Formula; Method; Energy relative to the P41212 phase [meV atom⁻¹]
α-quartz silica; LDA; -12.48